bare (0001)-oriented ruthenium surface, surface Ru atom (bonded to 9 Ru, and to Ru of the adsorbate; level with the adsorbate-free surface's top heavy atom; one of 2 alike) beside reacted RuCp2 (split into C10H9Ru (on Ru) and H (on Ru)), coverage 0.99 per nm²; r2SCAN+rVV10 (remark: other products may be lower); length of the shortest ruthenium–ruthenium bond: 2.57 Å; max. Ru-Ru bond distance: 2.73 Å; Ru–Ru(adsorbate) bond length: 2.84 Å